Simulation summary

| Formula | Symmetry | Theory | Mean Ni-site bond distance (CN = 8) [angstrom] |
|---|---|---|---|
| MnNi2Co3 | C2/m | DFT-PBEsol | 2.448 |
| Rh2Ni4In7Sn | Pm | DFT-r2SCAN | 2.652 |
| NiNb4 | C2/m | DFT-r2SCAN | 2.765 |